{"compound": "WNb3S4Se2Te2", "space_group": "No. 156", "method": "TASK", "density of states within about 0.4 eV of the Fermi energy [states/eV per atom]": 0.588}
{"compound": "Hg2Sn4Se5Te", "space_group": "P3m1", "method": "r²SCAN", "density of states within about 0.4 eV of the Fermi energy [states/eV per atom]": 0.334}